Simulation summary

Formula; Symmetry; Functional; c33 [GPa]; c44 [GPa]; Poisson's ratio (Voigt–Reuss–Hill average); Polycrystalline longitudinal sound velocity [km/s]; Transverse acoustic velocity v_T in polycrystalline form [km/s]; θ_D from the mean sound velocity [K]
ScIr2NiB; P4/mmm; PBEsol; 375.8; 64.90; 0.307; 5.385; 2.843; 401.9
HfZnNiAl; P63mc; PBEsol; 260.6; 76.16; 0.274; 5.171; 2.885; 388.3
W3Ru5; P-6m2; PBEsol; 612.9; 136.5; 0.311; 5.804; 3.042; 417.9